Calculated properties

## TiMoReS6 (Cm), external pressure of 1.5 GPa
BEEF-vdW results
density of states within about 0.2 eV of the Fermi level: 0.204 states/eV per atom

## Hf3PdAg2 (P4/mmm)
TM results
density of states within about 0.2 eV of the Fermi level: 1.156 states/eV per atom